clean (111)-oriented Cu2O surface, Al atom (in CH3Al; bonded to C, and to 3 O of the surface) of reacted AlMe3 (split into CH3Al (on O), CH3 (on O) and CH3CuO (with CuO from the slab, with no bond to the surface)), coverage 0.81 per nm²
functional: r2SCAN ΔSCF on r2SCAN+rVV10 geometries
remark: not checked against measurements; another termination may be more stable; the surface is metastable, as it has a lower form; includes a rearrangement of the slab; other products may be lower
Al 2p3/2 binding energy shift relative to Al bonded to 3 C in gas-phase trimethylaluminum: -0.87 eV
initial-state effect on the Al 2p3/2 CLBE shift, referenced to Al bonded to 3 C in AlMe3 vapor: 0.79 eV
final-state relaxation contribution to the Al 2p3/2 XPS shift relative to Al bonded to 3 C in the gas-phase AlMe3 molecule: -1.66 eV

clean α-Al2O3(0001) slab, surface Al atom (bonded to 3 O, and to C of the adsorbate; 0.4 Å above the adsorbate-free surface's top heavy atom) beside intact adsorbed CH2, coverage 0.73 per nm²
functional: r2SCAN ΔSCF on r2SCAN+rVV10 geometries
ΔBE(Al 2p3/2) vs. the substrate peak: -0.33 eV
Al 2p3/2 BE shift from the substrate line (initial-state part only): -0.64 eV
Al 2p3/2 core-level shift from the substrate line (final-state part only): 0.31 eV